Simulation summary

According to the study of a defect (r2SCAN, along one configuration coordinate), a phosphorus dopant on a sulfur site (PS) in ZnBeS₂ in Pna2₁, No. 33 has a room-temperature width of the acceptor's emission band of 0.41 eV and a defect's Huang-Rhys factor of 9.8.
According to the study of a defect (r2SCAN+rVV10, along one configuration coordinate), a phosphorus dopant on a sulfur site (PS) in GeS₂ in I-4, No. 82 has a room-temperature width of the acceptor's emission band of 0.39 eV and a defect's Huang-Rhys factor of 12.5.
At the the study of a defect (r2SCAN+rVV10, along one configuration coordinate) level, a germanium dopant on an arsenic site (GeAs) in orpiment (As₂S₃) shows a room-temperature width of the acceptor's emission band of 0.44 eV and a defect's Huang-Rhys factor of 24.2.
At the the study of a defect (r2SCAN, along one configuration coordinate) level, P on S's site in LiAgAl2S4 in I-4 shows a room-temperature width of the acceptor's emission band of 0.36 eV and a defect's Huang-Rhys factor of 8.6.
At the the study of a defect (r2SCAN, along one configuration coordinate) level, P on S's site in AgAsS2 in R-3 shows a room-temperature width of the acceptor's emission band of 0.30 eV and a defect's Huang-Rhys factor of 14.3.
According to r2SCAN, an arsenic dopant on a selenium site (AsSe) in BaCu₂GeSe₄ in P3₁21, No. 152 has a room-temperature width of the acceptor's emission band of 0.20 eV.
At the the study of a defect (r2SCAN+rVV10, along one configuration coordinate) level, a rubidium dopant on a strontium site (RbSr) in Sr₃Po₂Br₂ in R-3m, No. 166 shows a room-temperature width of the acceptor's emission band of 0.37 eV and a defect's Huang-Rhys factor of 26.1.
According to r2SCAN+rVV10, a lithium dopant on a magnesium site (LiMg) in Mg₄CrN₄Se in I-4, No. 82 has a room-temperature width of the acceptor's emission band of 0.44 eV.
According to r2SCAN, P on S's site in Y3CuSiS7 in P63 has a room-temperature width of the acceptor's emission band of 0.41 eV and a defect's Huang-Rhys factor of 17.3.
According to r2SCAN+rVV10, a phosphorus dopant on a sulfur site (PS) in LiAgSiS₃ in P2₁/c, No. 14 has a room-temperature width of the acceptor's emission band of 0.35 eV.
At the the study of a defect (r2SCAN, along one configuration coordinate) level, Ni on Cu's site in Cu2ZnSiS4 in Pmn21 shows a room-temperature width of the acceptor's emission band of 0.27 eV and a defect's Huang-Rhys factor of 6.2.
According to the study of a defect (r2SCAN+rVV10, along one configuration coordinate), an antimony dopant on a tellurium site (SbTe) in LiCd₈Be₆AlTe₁₆ in P-4, No. 81 has a room-temperature width of the acceptor's emission band of 0.27 eV and a defect's Huang-Rhys factor of 9.4.
According to the study of a defect (r2SCAN, along one configuration coordinate), a phosphorus dopant on a sulfur site (PS) in LiAgMgGaAlS₅ in P2₁, No. 4 has a room-temperature width of the acceptor's emission band of 0.36 eV and a defect's Huang-Rhys factor of 10.7.
At the the study of a defect (r2SCAN, along one configuration coordinate) level, a cobalt dopant on a nickel site (CoNi) in RbNi₂AlO₆ in R-3, No. 148 shows a room-temperature width of the acceptor's emission band of 0.32 eV and a defect's Huang-Rhys factor of 3.2.
At the the study of a defect (r2SCAN+rVV10, along one configuration coordinate) level, P on S's site in Hf3Zr3W4N6S8Br4F2 in P3 shows a room-temperature width of the acceptor's emission band of 0.19 eV.
According to the study of a defect (r2SCAN, along one configuration coordinate), a lithium dopant on a magnesium site (LiMg) in Mg₃P₂ in P4₂/nmc, No. 137 has a room-temperature width of the acceptor's emission band of 0.33 eV and a defect's Huang-Rhys factor of 8.7.
According to the study of a defect (r2SCAN, along one configuration coordinate), a silicon dopant on a phosphorus site (SiP) in chalcopyrite ZnGeP₂ in I-42d, No. 122 has a room-temperature width of the acceptor's emission band of 0.22 eV and a defect's Huang-Rhys factor of 4.5.
According to the study of a defect (r2SCAN, along one configuration coordinate), a nickel dopant on a copper site (NiCu) in CuMgPS₄ in I-4, No. 82 has a room-temperature width of the acceptor's emission band of 0.32 eV and a defect's Huang-Rhys factor of 7.2.
At the the study of a defect (r2SCAN+rVV10, along one configuration coordinate) level, Li on Zn's site in Zn3RuI8 in P63mc shows a room-temperature width of the acceptor's emission band of 0.22 eV.
According to the study of a defect (r2SCAN+rVV10, along one configuration coordinate), Sb on Te's site in CuBe2InTe4 in I-4 has a room-temperature width of the acceptor's emission band of 0.22 eV and a defect's Huang-Rhys factor of 4.1.
According to the study of a defect (r2SCAN+rVV10, along one configuration coordinate), a phosphorus dopant on a sulfur site (PS) in LiZn₂GaS₄ in Pmn2₁, No. 31 has a room-temperature width of the acceptor's emission band of 0.42 eV and a defect's Huang-Rhys factor of 16.2.
At the r2SCAN level, a tellurium dopant on an iodine site (TeI) in KSr₄P₂I₃ in P-3m1, No. 164 shows a room-temperature width of the acceptor's emission band of 0.32 eV.
At the the study of a defect (r2SCAN, along one configuration coordinate) level, a phosphorus dopant on a sulfur site (PS) in LuAuS₂ in R-3m, No. 166 shows a room-temperature width of the acceptor's emission band of 0.36 eV and a defect's Huang-Rhys factor of 13.5.
According to r2SCAN, a phosphorus dopant on a sulfur site (PS) in Cs₂PdSi₅Se₄S₈ in I4/mcm, No. 140 has a room-temperature width of the acceptor's emission band of 0.35 eV.